DFT results

LDA (VWN) gives SnGeS4 (P2/m) (remark: doubtful) a harmonic mean of the directional hole effective masses of 0.762 m_e. DFT-PBE predicts that orthorhombic ordered Ba₀.₅Sr₀.₅Zr₀.₅Ti₀.₅O₃ (No. 47) has a harmonic mean of the directional hole effective masses of 1.346 m_e. DFT-PBE gives monoclinic AlIn₂Ga₃P₆ (No. 8) a harmonic mean of the directional hole effective masses of 0.227 m_e. DFT-PBEsol predicts that trigonal Ca₂AsBr (No. 156) (remark: doubtful) has a harmonic mean of the directional hole effective masses of 1.004 m_e. DFT (LDA) gives AlGa2B3P6 (Cm) a harmonic mean of the directional hole effective masses of 0.287 m_e. DFT (LDA) gives a sheet of ZnPS3 (C2/m) (2 layers) a harmonic mean of the directional hole effective masses of 0.458 m_e. SCAN predicts that rhombohedral YLuAl₂O₆ (No. 155) has a harmonic mean of the directional hole effective masses of 0.901 m_e. r2SCAN+D3(BJ) predicts that a 2D form of monoclinic SnSSe (No. 6) (1 layer) has a harmonic mean of the directional hole effective masses of 0.380 m_e. DFT-PBE gives rhombohedral InGaAl₄N₆ (No. 146) a harmonic mean of the directional hole effective masses of 0.887 m_e and an energy relative to the composition-weighted average of GaAl₂N₃ and InAl₂N₃ in their R3 forms of -1.469 meV atom⁻¹. vdW-DF-cx gives Y2SiGeO7 (Cm) a harmonic mean of the directional hole effective masses of 2.977 m_e. PBE+D3(BJ) predicts that Sn4SeS7 (P3m1) has a harmonic mean of the directional hole effective masses of 0.805 m_e. GLLB-SC predicts that a 2D form of orthorhombic PbSe (No. 63) (2 layers) (remark: doubtful) has a harmonic mean of the directional hole effective masses of 0.178 m_e. DFT-PBEsol predicts that monoclinic Ga₂AlAs₃ (No. 6) has a harmonic mean of the directional hole effective masses of 0.124 m_e. revPBE+D3(BJ) predicts that trigonal MgCd₂Cl₆ (No. 162) (remark: doubtful) has a harmonic mean of the directional hole effective masses of 1.556 m_e. rSCAN predicts that a 2D form of ZrSn₂S₆ has a harmonic mean of the directional hole effective masses of 0.411 m_e. DFT (LDA) predicts that a 2D form of trigonal WSSe (No. 164) (3 layers) has a harmonic mean of the directional hole effective masses of 0.680 m_e. DFT-r2SCAN predicts that monoclinic ordered Al₀.₇₅Ga₀.₂₅N (No. 8) has a harmonic mean of the directional hole effective masses of 0.683 m_e and a highest Γ-point phonon frequency of the simulation cell of 732.5 cm-1. DFT (LDA) predicts that orthorhombic ordered Cd₀.₂₅Hg₀.₂₅Mg₀.₂₅Zn₀.₂₅Se (No. 39) has a harmonic mean of the directional hole effective masses of 0.163 m_e. PBE+D3 predicts that monoclinic InGaAlAs₃ (No. 6) has a harmonic mean of the directional hole effective masses of 0.090 m_e. optB88-vdW gives monoclinic ordered W₀.₅Mo₀.₅SSe (No. 8) a harmonic mean of the directional hole effective masses of 0.861 m_e. RPBE predicts that trigonal Cd₂HgS₂Se (No. 156) has a harmonic mean of the directional hole effective masses of 0.162 m_e. PBEsol+D3 predicts that a 2D form of monoclinic Bi₃SbTe₆ (No. 8) (1 layer) has a harmonic mean of the directional hole effective masses of 0.470 m_e. DFT-r2SCAN gives cubic Sr₄H₃F₅ (No. 215) a harmonic mean of the directional hole effective masses of 4.787 m_e, an isotropic shear modulus μ (Hill approximation) of 33.16 GPa, a VRH Young's modulus of 83.93 GPa, a highest Γ-point phonon frequency of the simulation cell of 917.3 cm-1, an energy relative to the composition-weighted average of SrF₂ and SrH₂ in their Fm-3m forms of 2.932 meV atom⁻¹ and a Poisson's ratio (Voigt–Reuss–Hill average) of 0.266. DFT-r2SCAN gives monoclinic ordered Al₀.₈₇₅In₀.₁₂₅P₀.₅As₀.₂₅Sb₀.₂₅ (No. 8) a harmonic mean of the directional hole effective masses of 0.278 m_e.